First-principles data

Formula & Case & Method & Remark & Ru 3d5/2 core-electron binding energy (CEBE) from EF on a scale anchored to one measured line [eV] & Ru 3d5/2 CLS relative to the substrate component [eV] & Initial-state component of the Ru 3d5/2 binding energy shift with respect to the substrate line [eV] & ΔBE_final(Ru 3d5/2) vs. substrate peak [eV] \\
\hline
pristine Ru(0001) & surface Ru atom (bonded to 9 Ru, and to C and Si of the adsorbate; 0.2 Å above the adsorbate-free surface's top heavy atom) beside reacted SiMe3(NHSiMe3) (split into C5H16NSi2 (on Ru) and CH3 (on Ru)), θ = 0.99 nm⁻² & r²SCAN ΔSCF on r²SCAN+rVV10 geometries & its lab check passed, but had no case like this; other products may be lower & 279.76 & -0.23 & -0.27 & 0.04 \\